[r2SCAN+rVV10] ErAsSe in P4/nmm, #129: formation energy = -1.66 eV/atom
[r2SCAN] PtSnO4 in I41md, #109, neutral O vacancy (V(O)), O-rich: formation energy = 3.38 eV
[r2SCANh] hexagonal germanium(IV) oxide: formation energy = -1.78 eV/atom [experimental value: formation enthalpy -551 kJ/mol (hexagonal, 298 K)]
[r2SCAN] BiScSe in Pnma, #62, neutral Se vacancy (V(Se)), Se-rich: formation energy = 4.43 eV
[r2SCAN] AgBe8Sn3Si4As16 in I-4: density = 4.71 g/cm³, energy above competing phases = 69 meV/atom, cohesive energy = 3.55 eV/atom, states at Fermi level = 0.13 per eV per atom
[r2SCAN] MgHf3Pt2 in Pmc21, #26: magnetic moment = 0.00 μB/atom
[r2SCAN] CaCe2P3 in P-3m1: shear modulus = 44 GPa, Young's modulus = 110 GPa
[r2SCAN] TiW8 in I4/mmm, #139: density = 17.70 g/cm³, energy above competing phases = 0 meV/atom, cohesive energy = 7.68 eV/atom, states at Fermi level = 0.30 per eV per atom
[r2SCAN] Mg7In8CrF40(122) surface in P-1, #2: surface energy = 0.61 J/m2
[r2SCAN] MnSnTeO6(10-11) surface in P321, #150: surface energy = 1.08 J/m2
[r2SCAN+rVV10, against HSE06's band edges] AgCd2AlTe4 in I-42m, #121, vanadium substituting for Al: defect's donor level, below the conduction-band bottom = 1.68 eV, defect's acceptor level, above the valence-band top = 1.45 eV, defect's deepest level, from the nearer band edge = 0.38 eV
[r2SCAN] Zn3P2S8(211) surface in I-4m2, #119: surface energy = 0.22 J/m2
[r2SCAN+rVV10] Ca3Zr2O7(311) surface in Cmcm, #63: surface energy = 1.44 J/m2
[r2SCAN] Li15Ge4 in I-43d, #220: volume = 16.0 Å³/atom
[r2SCAN] CsNdW2O8 in C2/c, #15: density = 7.45 g/cm³, energy above competing phases = -22 meV/atom
[r2SCAN+rVV10] Sc5Bi4Te(310) surface in I4/m, #87: work function = 3.87 eV